- Si-I, selenium on a lattice site next to boron on a lattice site, charge 0, spin 1/2, about Cs symmetry, nucleus: Se with 1 B at 2.38 Å and 3 Si at 2.51 to 2.54 Å, part of the defect, 2.53 Å from the atom with the most spin: r2SCAN on HSE06 geometries (remark: probably depends on the cell's size; the isotropic part lacks core polarization; in a test radical the isotropic part was over 25% off the all-electron value) selenium-77 isotropic hfcc 1472 MHz, axial part b of the ⁷⁷Se hyperfine interaction (A∥ = a_iso + 2b) 0.79 MHz